According to rev-vdW-DF2, the AlI adsorbate on the Al/Ni-terminated NiAl(110) facet has a shortest Al-Ni distance (adsorbate Al, surface Ni) of 2.35 angstrom, a shortest adsorbate-surface Al-Al bond length of 2.79 angstrom and a d_Al–I of the adsorbed species of 2.48 angstrom.